Q: What does HSE06 give for C<sub>12</sub>H<sub>22</sub>N<sub>4</sub>O<sub>10</sub> [P-1, No. 2]?
A: The calculated lowest direct bandgap is 5.96 eV and the calculated band gap in the presence of spin-orbit coupling is 5.96 eV.